## SiI4/CoSi2(111) (Si-terminated)
r²SCAN+rVV10//rev-vdW-DF2 results
remark: the same calculation in rev-vdW-DF2 missed its lab check on binding energies
harmonic Gibbs free energy of adsorption at 10 Pa and 200 °C: 0.62 eV
harmonic Gibbs free energy of adsorption at 10 Pa and 300 °C: 0.89 eV
harmonic Gibbs free energy of adsorption at 10 Pa and 400 °C: 1.15 eV

## B2 CuPd
TASK results
remark: not checked against measurements
resistivity–mean free path product, constant-λ approximation: 10.7 ×10⁻¹⁶ Ω m²

## isolated Cu adatom on Cu(111) with 0.25 ML of Mg substituted into the surface layer
transition-state theory on r²SCAN+rVV10 results
remark: not checked against measurements; the added element's arrangement is assumed
per-path rate constant for hopping in the lowest-barrier direction at 25 °C: 19 s⁻¹
per-path rate constant for hopping in the lowest-barrier direction at 100 °C: 3900 s⁻¹
per-path rate constant for hopping in the lowest-barrier direction at 250 °C: 1.6e+06 s⁻¹
per-path rate constant for hopping in the lowest-barrier direction at 400 °C: 4.7e+07 s⁻¹

## hydroxylated monoclinic ZrO2(-111), with 4.5 bridging OH per nm², reaction O-H* + Mo(NtBu)2(NMe2)2 → O-Mo(NtBu)(NHtBu)(NMe2)2* (Mo(NtBu)2(NMe2)2 = bis(tert-butylimido)bis(dimethylamido)molybdenum), 1.33 nm² cell, gas at 10 Pa
transition-state theory on HSE06-D3(BJ)//r²SCAN+rVV10 results
remark: r2SCAN+rVV10 missed its lab check on sticking probabilities; includes a rearrangement of the surface
log10 of the forward rate constant from the adsorbed state (s⁻¹) at 250 °C: 8.7

## alpha-quartz silica, Ag in an interstitial position, defect charge 0, electron spin 1/2, point symmetry ~C2
DD-PBE0 on HSE06 geometries results
remark: this charge is never the stable one
total net spin on silver atoms: 0.35 electrons
total net spin on oxygen atoms: 0.45 electrons
total net spin on silicon atoms: 0.20 electrons

## ZrO2 in the tetragonal P42/nmc structure with Cr replacing 12.5% of the cations, charge-balanced by vacancies on 3.12% of the O sites, fully relaxed Zr28Cr4O62 supercell, one special quasi-random structure
r²SCAN+rVV10 results
remark: the tetragonal cell is distorted, and is tetragonal only on average
cell volume normalized per cation site: 33.04 Å³
net cell spin moment with initial moments aligned parallel: 12 μB

## one F atom replacing one O atom in a-InGaZnO4, charge -1, as a fluoride ion, with two electrons trapped near it, with F bonded to Ga at 2.21 Å, In at 2.22 Å, Zn at 2.29 Å
r2SCAN meta-GGA results
remark: a learned potential made the glass; in a larger cell the conduction band may take its electrons; a lower form of another sort isn't counted
highest local vibrational mode frequency of the defect (harmonic, frozen host): 312 cm⁻¹
QTAIM charge of that F atom: -0.82 e

## CNH* on Ru(0001)
optB88-vdW//rev-vdW-DF2 results
remark: the same calculation in rev-vdW-DF2 missed its lab check
E_f [CH4(g)/NH3(g)/H2(g) reference]: 1.30 eV

## a-InGaZnO (In:Ga:Zn = 1:3:2), Zn atom (bonded to 4 O; 3.13 Å from the defect) at interstitial H (charge -1; as a hydroxyl; nearest metals Ga at 2.4 Å, Ga at 2.4 Å, In at 2.6 Å, In at 2.6 Å and Ga at 3.0 Å)
HSE06 on r²SCAN geometries results
remark: such values missed their lab check; a learned potential made the glass; it may ionize in a larger cell; metals trap two of the electrons, and in HSE06 such forms are almost never as stable as charge +1
nuclear quadrupole coupling constant C_Q of ⁶⁷Zn: -31.1 MHz

## gas-phase dissociation SnMe2(tBu) → SnMe(tBu) + CH3
B2GP-PLYP-D3(BJ)//ωB97X-D3(BJ) results
remark: not checked against measurements
ΔE_diss(0 K): 1.65 eV

## reaction H2O + SiF(OH)2(OSiH3) → HF + Si(OH)3(OSiH3) in aqueous solution, 1 M undissociated species in pure water, implicit solvent only
ωB97M-V/SMD//B3LYP-D4 results
remark: checked against only a few measurements; the continuum hydrates HF too weakly
ΔG of reaction (25 °C): 33.0 kJ/mol
electronic energy difference ΔE_el (products minus reactants): 41.0 kJ/mol

## thermal ALD of Mo3Si on Si-terminated Mo3Si(110) from MoI4, then SiH2I2, doses: 10 Pa for 2 s then 100 Pa for 10 s, with 5 s purges
a mean-field microkinetic model on r²SCAN+rVV10//rev-vdW-DF2 (worse than guessing on published processes) results
remark: this model missed its lab check; growth from the precursor alone may be false; some by-products' volatility is assumed; self-limited growth, off the film's composition; the amount may depend on the film's assumed reach
net growth per cycle of molybdenum at a deposition temperature of 200 °C: 14 atoms/nm²
net growth per cycle of silicon at a deposition temperature of 200 °C: 28 atoms/nm²

## gas-phase proton-transfer reaction BBr3 + CH3OH → BBr2OCH3 + HBr
r²SCAN-D4//ωB97X-D3(BJ) results
remark: the same calculation in ωB97M-V missed its lab check on activation energies
ΔH‡ (298 K, singlet path, vs. separated reactants): -4.7 kJ/mol

## aqueous-phase association [SbF(OH)2(H2O)] + HF ⇌ [SbF2(OH)(H2O)2]
r²SCAN-D4/SMD//B3LYP-D4 with 12 explicit outer waters results
remark: not checked against measurements, and ωB97M-V/SMD's mean absolute error on binding constants is 1.8 log units; a structure keeps a stray imaginary mode
decadic logarithm of K_eq at 25 °C: 2.2

## an isolated pair of neutral Hf and Ir atoms, lowest electronic state found, relative to the separate atoms
scalar-relativistic r²SCAN results
remark: not checked against measurements; lacks spin-orbit coupling, which matters here
pair potential V(r) at r = 1.8 Å: -3.103 eV
pair potential V(r) at r = 2 Å: -5.904 eV

## (110) surface of molybdenum with a 2×1 superstructure of oxygen in threefold hollows at half-monolayer coverage, surface Mo atom (bonded to O and 10 Mo, and to F of the adsorbate; 1.2 Å below the adsorbate-free surface's top heavy atom; one of 2 alike) beside reacted SiF4 (split into F3Si (on O) and F (on Mo)), surface coverage 0.89 nm⁻²
r²SCAN on r²SCAN+rVV10 geometries results
remark: other products may be lower
Q_Bader of Mo (ground state): 0.43 e
Bader charge of Mo with the core hole (hole charge included): 0.02 e
range of initial-state Mo 3d5/2 core-level shifts among like atoms (max − min): 0.07 eV